Ru2CoSn (Fm-3m), (110) surface, 6.5 Å film
functional: r²SCAN
calculated band gap: 0.00 eV

(10-11) tellurium-I surface, thickness t = 9.5 Å
functional: HSE06
calculated band gap: 0.36 eV
experiment: bulk Te (P3121): band gap 0.34 eV (crystalline Te)